Calculations on gaseous ZnEt2(NH3) (name: amminediethylzinc) with CCSD(T)//ωB97X-D3(BJ) (remark: not checked against measurements; more diffuse functions might bind the anion more; the ion is at best metastable; a dipole-bound anion wouldn't show in this basis) yield an adiabatic electron affinity (the anion is in loosely held pieces) of -0.56 eV. With ωB97M-V//ωB97X-D3(BJ), we obtain for gaseous B(NH2)(NHtBu) (name: amido(tert-butylamido)boron) (remark: not checked against measurements) an adiabatic electron affinity of 0.15 eV. Calculations on gaseous FeO2 (name: iron dioxide) with PBE0-D3(BJ)//ωB97X-D3(BJ) (remark: a ground state's spin is unsure) yield an adiabatic electron affinity of 2.62 eV. Calculations on gaseous MoH2Cl4 (name: tetrachlorodihydridomolybdenum) with r²SCAN-D4//ωB97X-D3(BJ) (remark: not checked against measurements; the neutral has a lower form; this method's vertical and adiabatic electronic energies are in an impossible order, so at least one is poor) yield an adiabatic electron affinity (the anion is rearranged) of 3.62 eV. Calculations on gaseous Hf(NMe2)3(OSiH3) (name: tris(dimethylamido)(siloxo)hafnium) with ωB97M-V//ωB97X-D3(BJ) (remark: not checked against measurements; the ion is at best metastable) yield an adiabatic electron affinity of -0.58 eV and an anion vertical detachment energy of 0.78 eV. With ωB97M-V//ωB97X-D3(BJ), we obtain for gaseous P(OiPr)2 (name: diisopropoxophosphorus) (remark: not checked against measurements) an adiabatic electron affinity of 0.62 eV. Calculations on gaseous LaH(OEt) (name: ethoxohydridolanthanum) with ωB97M-V//ωB97X-D3(BJ) (remark: not checked against measurements) yield an adiabatic electron affinity of 0.68 eV. Calculations on gaseous Sc(OH)(OEt) (name: ethoxo(hydroxo)scandium) with ωB97M-V//ωB97X-D3(BJ) (remark: not checked against measurements) yield an adiabatic electron affinity of 0.65 eV. With r²SCAN-D4//ωB97X-D3(BJ), we obtain for gaseous CoCp(OH2) (name: aqua(cyclopentadienyl)cobalt) (remark: not checked against measurements; this method's vertical and adiabatic electronic energies are in an impossible order, so at least one is poor) an adiabatic electron affinity (the anion is rearranged) of 1.73 eV and an anion vertical detachment energy (the anion is rearranged) of 1.38 eV. With ωB97M-V//ωB97X-D3(BJ), we obtain for gaseous Mg(EtCp)(NH2) (name: amido(ethylcyclopentadienyl)magnesium) (remark: not checked against measurements; the ion is at best metastable) an adiabatic electron affinity of -0.13 eV and an anion vertical detachment energy of 0.43 eV. With r²SCAN-D4//ωB97X-D3(BJ), we obtain for gaseous CuO2 (name: copper dioxide) (remark: the double hybrid and the other functionals disagree; a ground state's spin is unsure) an adiabatic electron affinity of 3.48 eV.